First-principles data

AgCu2GaS4 [I-42m, no. 121], Si on the Ga site, 1-in-4 replacement by r2SCAN+SOC → density of states within about 0.4 eV of the Fermi energy 0.602 states/eV per atom